AM05 run on Nb2ReS6, sheet finished: E_vac − E_F = 5.67 eV
PBEsol run on GeSe2 (germanium diselenide), sheet finished: E_vac − E_F = 5.56 eV
HSE06 run on S3SiZn, sheet (remark: doubtful: this k-mesh is coarse for a metal) finished: E_vac − E_F = 5.30 eV
PBEsol run on TiOCl, sheet finished: E_vac − E_F = 5.19 eV
PBE run on ZrTiSe4, sheet, +0.5% biaxial strain in its plane finished: E_vac − E_F = 5.30 eV
LDA run on SeTa2Te3, sheet (remark: doubtful) finished: E_vac − E_F = 4.79 eV
PBEsol run on TaSe2, sheet, +3% uniaxial strain along a shortest lattice vector, other dimensions held finished: E_vac − E_F = 5.48 eV
PW91 run on Se4TaW, sheet finished: E_vac − E_F = 5.30 eV
PBE+D2 run on Cl6CrRu, sheet finished: E_vac − E_F = 5.95 eV
PBEsol run on NbSSe, sheet (remark: doubtful) finished: E_vac − E_F = 5.86 eV
PBE run on TiSe2 (titanium diselenide), sheet finished: E_vac − E_F = 5.35 eV
PBEsol run on Ga2Sb3ScTe9, sheet (remark: doubtful) finished: E_vac − E_F = 5.14 eV